Computed values

- tetragonal Cu₂RhGa [P4/mmm, #123]: r2SCAN dNN(Cu–Cu) 2.54 Å, Rh–Ga nearest-neighbor distance 2.54 Å
- monoclinic V₂WS₆ [C2/m, #12]: r2SCAN+rVV10 N_3d(EF) of V in states/(eV·V atom) 0.49, N_5d(EF) of W in states/(eV·W atom) 0.37, N_3p(EF) of S in states/(eV·S atom) 0.11
- triclinic NaHg₂I₅ [P1, #1]: r2SCAN+rVV10 computed electronic band gap 1.9 eV
- rutile tin dioxide: r2SCAN mn* parallel to the (001) plane 0.24 m₀, effective electron mass in the c direction 0.20 m₀; vs observed: electron mass = 0.3 m_e (in the basal plane, directional mass), electron mass = 0.23 m_e (along c, directional mass)